{"compound": "Ag2CuSbS4", "space_group": "I-42m", "method": "r2SCAN meta-GGA", "lattice parameter along the a axis [Å]": 5.451, "lattice constant c [Å]": 12.03, "calculated density [g/cm³]": 4.917, "average distance from each atom to its closest neighbor [Å]": 2.378}
{"compound": "CuNbO3", "space_group": "C2/m", "system": "ε = +1.5% along [001], all other strain components zero", "method": "DFT (PBEsol)", "remark": "doubtful", "directional harmonic mean hole mass ⟨1/m_h*⟩⁻¹ [m_0]": 4.394}